| formula | case | method | remark | sum of the lowest formation energy and the long-range migration barrier, charge +1 [eV] |
|---|---|---|---|---|
| interstitial H in amorphous In-Si oxide (In:Si = 14:1) | 152-atom sample no. 2, Fermi level at the conduction band minimum, against ½H2 | HSE06 | a learned potential made the glass; the activation energy is too high, to judge by measurements on In-Ga-Zn oxides | -0.21 |